[HSE06] MgSe2Zn (space group P-4m2), substitutional Sc impurity at the Zn site, an ordered alloy: distance from the Sc atom to its nearest neighbour, Se (charge 0) = 2.61 Å, displacement of the Sc atom from the lattice site (charge 0) = 0.01 Å